[r2SCAN+rVV10] bare AlN(10-10) surface, C atom (bonded to 2 F and 2 C; one of 4 alike) of intact adsorbed octafluorocyclobutane, surface coverage 1.08 nm⁻²: bond length C-F = 1.33 Å, shortest bond length C-C = 1.57 Å, longest bond length C-C = 1.58 Å, height above the adsorbate-free surface's top heavy atom = 3.2 Å